## U-Ru-Ga compound U$_{2}$RuGa$_{8}$ (P4/mmm), [001] axis strained uniaxially by +1.6%
mBEEF results
remark: not the ground state
density of states within about 0.4 eV of the Fermi level: 0.804 states/eV per atom
spin polarisation near the Fermi level: 36.82 %